Simulation summary

Compound  Case  Functional  Remark  Areal density of contacts from the film's O to the electrode's N [per nm²]  Shortest length of contacts from the film's O to the electrode's N [Å]  Mean length of contacts from the film's O to the electrode's N [Å]  Areal density of contacts from the film's O to the electrode's Ti [per nm²]  Shortest length of contacts from the film's O to the electrode's Ti [Å]  Mean length of contacts from the film's O to the electrode's Ti [Å]
hexagonal wurtzite ZnO(0001) slab between the N-terminated (111) surfaces of two TiN electrodes shorted together  8 cation planes thick, rock-salt TiN strained to fit the film, single domain, at the interface that the polarization points away from  r²SCAN+rVV10  not checked against measurements; an electrode reconstructed; an interface reacted; the film reconstructed here  1.6  1.47  1.47  9.5  1.86  2.11